At the HSE03 level, the (110) surface of HfFeIrGa in F-43m (8.7 Å film) shows a calculated E_gap of 0.00 eV.
At the HSEsol level, LaYAgZn (110) in F-43m (slab thickness = 10.3 Å) shows a calculated E_gap of 0.00 eV.
According to DFT (LDA), a free-standing 2D crystal of Mo4Te5Se2S has a calculated E_gap of 1.22 eV.
According to DFT-HSE06, AlGaGeO5 in Cmc2_1 has a calculated E_gap of 5.34 eV.